At the r²SCANh level, zinc zirconium nitride (ZnZrN₂) (#166) shows a net spin moment of 0.00 μB per atom. At the r²SCAN+U level, rubidium iron fluoride (RbFeF₄) (#59) shows a net spin moment of 0.00 μB per atom. At the r2SCAN meta-GGA level, palladium gallium oxide (PdGa₂O₃) (#160) (remark: the magnetic order is undecided) shows a net spin moment of 0.00 μB per atom. According to r2SCAN meta-GGA, Co₈Mn₄Ge₃P (#221) has a net spin moment of 1.35 μB per atom. At the HSE06 hybrid DFT level, strontium manganese iron oxide (SrMnFe₃O₇) (#5) shows a net spin moment of 0.00 μB per atom. At the r2SCAN meta-GGA level, iron molybdenum oxide (Fe₂MoO₆) (#60) shows a net spin moment of 0.00 μB per atom. According to r2SCAN meta-GGA, Zr6Nb3C2N7 (R-3m) has a net spin moment of 0.00 μB per atom. At the r2SCAN meta-GGA level, indium osmium oxide (InOsO₄) (#113) shows a net spin moment of 0.00 μB per atom. At the r2SCAN meta-GGA level, Zr₂GeO₂ (#139) (remark: the magnetic order is undecided) shows a net spin moment of 0.07 μB per atom. At the r2SCAN meta-GGA level, copper zirconium oxide (Cu₃ZrO₅) (#4) shows a net spin moment of 0.00 μB per atom. At the r2SCAN meta-GGA level, barium hafnium niobium telluride (Ba₂HfNbTe₆) (#8) shows a net spin moment of 0.00 μB per atom. According to r²SCAN+rVV10, Ga2RuO7 (P21/c) has a net spin moment of 0.00 μB per atom.